First-principles data

| compound | space group | method | remark | result |
|---|---|---|---|---|
| hexagonal Nb3Te4(11-20)/trigonal InSiTe3(0001) contact | - | r2SCAN+rVV10 with HSE06 band edges | this method failed a lab check: a barrier's change between two metals on one substrate | electron barrier 0.0831 eV; hole barrier 0.790 eV |
| Ta/SiGe(001) interface | - | r2SCAN with HSE06 band edges | - | electron barrier 0.559 eV; hole barrier 0.475 eV |
| LaSc0.75Y0.25O3/LaScO3 interface, strained to BaSnO3 (001) | - | a dielectric-dependent hybrid + spin-orbit coupling | - | hole barrier from the first layer into the second -0.0571 eV; computed first layer's gap 6.23 eV; computed second layer's gap 6.04 eV |
| zinc-blende AgI(111)B with a trigonal CaMg2N2(0001) overlayer | - | r2SCAN+rVV10 | - | work of separation 0.533 J/m²; shortest distance across 2.11 Å; interface dipole -1.46 eV |
| monoclinic CuAl(001)/cubic ThO2(111) contact | - | r2SCAN+rVV10 with HSE06 band edges | this method failed a lab check: a barrier's change between two metals on one substrate | electron barrier 1.51 eV; hole barrier 4.52 eV |
| orthorhombic FeCoB2 | Pmc21 | DFT-r2SCAN | - | shear modulus 155 GPa; Young's modulus 392 GPa |
| orthorhombic MoO3(100) with an orthorhombic GeSe(001) overlayer | - | r2SCAN+rVV10 | - | work of separation 0.327 J/m²; shortest distance across 2.73 Å; interface dipole -1.64 eV |
| rhombohedral Zr2B | R-3m | DFT-r2SCAN | the crystal is unstable | energy given off on taking up solid Mg 0.11 eV per Mg atom |